{"compound": "monoclinic HfO2", "system": "defect pair of a substitutional tungsten impurity at the hafnium site and a substitutional barium impurity at the hafnium site, charge -1, spin 1/2, about C1 symmetry, nucleus: O with 1 W at 2.11 Å and 3 Hf at 2.20 to 2.30 Å, 2.11 Å from the atom with the most spin", "method": "HSE06", "¹⁷O isotropic hyperfine coupling constant [MHz]": -3.75, "anisotropic ¹⁷O hyperfine coupling constant b (A∥ = a + 2b) [MHz]": -5.89, "spin-up minus spin-down electron count in the atom's Voronoi cell [electrons]": 0.046, "PAW-sphere p spin population of the atom [electrons]": 0.016}
{"compound": "alpha-quartz SiO2", "space_group": "P3221", "system": "Hf on Si's site next to Zr on Si's site, charge -1, spin 1/2, about C1 symmetry, nucleus: O with 1 Si at 1.59 Å and 1 Zr at 1.97 Å, 1.97 Å from the atom with the most spin", "method": "DD-PBE0 on HSE06 geometries", "remark": "a lower, rearranged state exists", "¹⁷O isotropic hyperfine coupling constant [MHz]": -8.94, "anisotropic ¹⁷O hyperfine coupling constant b (A∥ = a + 2b) [MHz]": -1.92, "¹⁷O CQ [MHz]": -2.73, "spin-up minus spin-down electron count in the atom's Voronoi cell [electrons]": 0.018}
{"compound": "MgO", "system": "defect pair of a substitutional nitrogen impurity at the oxygen site and a substitutional boron impurity at the magnesium site, charge +1, spin 1/2, about Cs symmetry, nucleus: O with 1 B at 1.41 Å and 4 Mg at 2.16 to 2.25 Å, 2.44 Å from the atom with the most spin, mean of 2 alike", "method": "HSE06", "remark": "this charge is never the stable one", "¹⁷O isotropic hyperfine coupling constant [MHz]": -5.29, "anisotropic ¹⁷O hyperfine coupling constant b (A∥ = a + 2b) [MHz]": -6.61, "¹⁷O CQ [MHz]": -4.08, "electric field gradient asymmetry parameter": 0.50, "spin-up minus spin-down electron count in the atom's Voronoi cell [electrons]": 0.034, "integrated s spin density inside the atomic PAW sphere [electrons]": 0.001}
{"compound": "monoclinic O2Zr", "system": "defect pair of a substitutional niobium impurity at the zirconium site and a substitutional carbon impurity at the oxygen site, charge 0, spin 1/2, on the O site with 4 Zr at a mean 2.21 Å, about C1 symmetry, nucleus: O with 1 Nb at 2.03 Å and 2 Zr at 2.10 to 2.16 Å, 2.74 Å from the atom with the most spin", "method": "HSE06", "remark": "this charge is never the stable one", "¹⁷O isotropic hyperfine coupling constant [MHz]": -6.76, "anisotropic ¹⁷O hyperfine coupling constant b (A∥ = a + 2b) [MHz]": -2.84, "¹⁷O CQ [MHz]": -1.71, "electric field gradient asymmetry parameter": 0.20, "spin-up minus spin-down electron count in the atom's Voronoi cell [electrons]": 0.016, "integrated s spin density inside the atomic PAW sphere [electrons]": 0.001}
{"compound": "ordered Hf0.5Zr0.5O2", "space_group": "Pc, #7", "system": "defect pair of a substitutional tantalum impurity at the hafnium site and a substitutional fluorine impurity at the oxygen site, polar orthorhombic phase, Hf and Zr in alternate (001) planes, charge -1, spin 1/2, on the O site with 2 Hf and 2 Zr at a mean 2.19 Å, about C1 symmetry, nucleus: O with 1 Hf at 2.09 Å, 1 Ta at 2.09 Å and 1 Zr at 2.13 Å, 2.09 Å from the atom with the most spin", "method": "HSE06", "remark": "this charge is never the stable one", "¹⁷O isotropic hyperfine coupling constant [MHz]": -9.24, "anisotropic ¹⁷O hyperfine coupling constant b (A∥ = a + 2b) [MHz]": -5.91, "¹⁷O CQ [MHz]": 2.56, "electric field gradient asymmetry parameter": 0.69, "spin-up minus spin-down electron count in the atom's Voronoi cell [electrons]": 0.067, "integrated s spin density inside the atomic PAW sphere [electrons]": 0.001}
{"compound": "sapphire (Al2O3)", "system": "defect pair of a copper interstitial and a substitutional carbon impurity at the oxygen site, charge 0, spin 1/2, about C1 symmetry, nucleus: O with 4 Al at 1.88 to 2.12 Å and 1 Cu at 2.06 Å, 2.06 Å from the atom with the most spin", "method": "r2SCAN on HSE06 geometries", "remark": "in a test radical the isotropic part was over 25% off the all-electron value", "¹⁷O isotropic hyperfine coupling constant [MHz]": -37.7, "anisotropic ¹⁷O hyperfine coupling constant b (A∥ = a + 2b) [MHz]": -8.33}
{"compound": "rutile O2Sn", "system": "substitutional manganese impurity at the tin site, charge 0, spin 3/2, about D2h symmetry, nucleus: O with 1 Mn at 1.94 Å and 2 Sn at 2.08 to 2.09 Å, 1.94 Å from the atom with the most spin, mean of 4 alike", "method": "DD-PBE0 on HSE06 geometries", "¹⁷O isotropic hyperfine coupling constant [MHz]": 1.09, "anisotropic ¹⁷O hyperfine coupling constant b (A∥ = a + 2b) [MHz]": 3.46, "¹⁷O CQ [MHz]": 7.14, "spin-up minus spin-down electron count in the atom's Voronoi cell [electrons]": -0.011}